Calculated properties

HSE06 gives Mn5Co2 intermetallic [C2/c] a N(E) within ~0.4 eV of E_F of 0.680 states/eV per atom. BEEF-vdW predicts that Ni5Cu3In4 intermetallic [P3m1] has a N(E) within ~0.4 eV of E_F of 0.544 states/eV per atom. HSE06 gives a neutral gold vacancy (V_Au) in SrAu3Ag2 intermetallic [P6/mmm] (36-atom cell) a N(E) within ~0.4 eV of E_F of 0.312 states/eV per atom. LDA gives Au substituting for Ru in RuIr2Cu2Al4 [C2] (1 in 4) a N(E) within ~0.4 eV of E_F of 0.586 states/eV per atom. r2SCAN gives a zinc-for-gallium substitution (Zn_Ga) (site 1 of 3) in La4Ga3Sn intermetallic [Pmm2] (1 in 12) a N(E) within ~0.4 eV of E_F of 0.894 states/eV per atom. TM predicts that hafnium molybdenum nitride (HfMoN2) [P-6m2] has a N(E) within ~0.4 eV of E_F of 0.451 states/eV per atom. r2SCAN+SOC predicts that Pt2AuCu5 intermetallic [I4/mmm] has a N(E) within ~0.4 eV of E_F of 0.413 states/eV per atom. BLYP gives a germanium-for-antimony substitution (Ge_Sb) in Nb2CSb [R-3m] (1 in 13) a N(E) within ~0.4 eV of E_F of 0.674 states/eV per atom. HSEsol predicts that Sn4GeSi7 [P1] (remark: doubtful: the average over energy may be far from the value at the Fermi level itself, and can even change the other way) has a N(E) within ~0.4 eV of E_F of 0.033 states/eV per atom. PBEsol gives neutral hydrogen in an interstitial position (H_i) in Sr8ZnBi5 intermetallic [I-4] (28-atom cell) a N(E) within ~0.4 eV of E_F of 0.337 states/eV per atom. revTPSS gives SrPd intermetallic [P2_1/m] a N(E) within ~0.4 eV of E_F of 0.361 states/eV per atom. HSE06 gives a tellurium-for-sulfur substitution (Te_S) (next to 3 Sn) in a sheet of TaSn2S4Se2 (1 in 12) a N(E) within ~0.4 eV of E_F of 0.174 states/eV per atom.